Calculated properties

When an adsorbed PF₃ layer on Mo–N-terminated β-phase Mo₂N(001) (lateral cell area: 1.08 nm²) is calculated with rev-vdW-DF2 (remark: not checked against measurements; at best metastable in rev-vdW-DF2), the mean adsorption energy per adsorbate (negative if bound) (0.9 per nm²) is -1.45 eV, the mean adsorption energy per adsorbate (negative if bound) (3.7 per nm²) is -1.42 eV and the mean adsorption energy per adsorbate (negative if bound) (4.6 per nm²) is -1.40 eV.
When an adlayer of chd on Rh(111) (1.01 nm² cell, chd: 1,3-cyclohexadiene) is calculated with rev-vdW-DF2 (remark: not checked against measurements; a forced packing, past saturation), the mean adsorption energy per adsorbate (negative if bound) (4.0 per nm²) is -1.03 eV.
We ran RPBE//rev-vdW-DF2 on an adlayer of iPr-dad on Al/Ni-terminated NiAl(110) (1.64 nm² cell, iPr-dad: 1,4-diisopropyl-1,4-diazabutadiene) (remark: not checked against measurements; at best metastable in rev-vdW-DF2; a forced packing, past saturation) and found that its mean adsorption energy per adsorbate (negative if bound) (3.0 per nm²) is 2.65 eV.
When an adlayer of vtms on Al-terminated θ-CuAl2(001) (1.46 nm² cell, vtms: vinyltrimethylsilane, SiC5H12) is calculated with rev-vdW-DF2 (remark: not checked against measurements), the mean adsorption energy per adsorbate (negative if bound) (0.7 per nm²) is -1.48 eV, the mean adsorption energy per adsorbate (negative if bound) (1.4 per nm²) is -1.53 eV, the mean adsorption energy per adsorbate (negative if bound) (2.1 per nm²) is -1.50 eV and the mean adsorption energy per adsorbate (negative if bound) (2.7 per nm²) is -1.52 eV.
We ran r2SCAN+rVV10//rev-vdW-DF2 on Zn adlayer on the Ru(0001) surface (lateral cell area: 1.02 nm²) (remark: not checked against measurements; lies above a mixture of thinner and denser layers in rev-vdW-DF2) and found that its mean adsorption energy per adsorbate (negative if bound) (3.9 per nm²) is -2.23 eV, its mean adsorption energy per adsorbate (negative if bound) (5.9 per nm²) is -2.24 eV, its mean adsorption energy per adsorbate (negative if bound) (7.9 per nm²) is -2.32 eV, its mean adsorption energy per adsorbate (negative if bound) (9.8 per nm²) is -2.32 eV, its mean adsorption energy per adsorbate (negative if bound) (11.8 per nm²) is -2.40 eV and its mean adsorption energy per adsorbate (negative if bound) (13.8 per nm²) is -2.44 eV.
When an adlayer of CH3 on Si-terminated tetragonal WSi2(112) (1.24 nm² cell) is calculated with optB88-vdW//rev-vdW-DF2 (remark: not checked against measurements; the surface itself rearranges; at best metastable in rev-vdW-DF2; a forced packing, past saturation), the mean adsorption energy per adsorbate (negative if bound) (12.9 per nm²) is -1.42 eV and the mean adsorption energy per adsorbate (negative if bound) (13.7 per nm²) is -1.21 eV.
We ran rev-vdW-DF2 on AlCl-covered Ni(111) (lateral cell area: 0.85 nm²) (remark: not checked against measurements) and found that its mean adsorption energy per adsorbate (negative if bound) (1.2 per nm²) is -2.95 eV, its mean adsorption energy per adsorbate (negative if bound) (3.5 per nm²) is -3.04 eV, its mean adsorption energy per adsorbate (negative if bound) (4.7 per nm²) is -3.05 eV, its mean adsorption energy per adsorbate (negative if bound) (5.9 per nm²) is -3.06 eV, its mean adsorption energy per adsorbate (negative if bound) (7.1 per nm²) is -3.08 eV and its mean adsorption energy per adsorbate (negative if bound) (8.3 per nm²) is -3.03 eV.
When an adlayer of CO on Al/Ir-terminated IrAl(110) (1.02 nm² cell) is calculated with rev-vdW-DF2 (remark: not checked against measurements; a forced packing, past saturation), the mean adsorption energy per adsorbate (negative if bound) (12.7 per nm²) is -1.17 eV, the mean adsorption energy per adsorbate (negative if bound) (13.7 per nm²) is -1.03 eV and the mean adsorption energy per adsorbate (negative if bound) (15.6 per nm²) is -0.80 eV.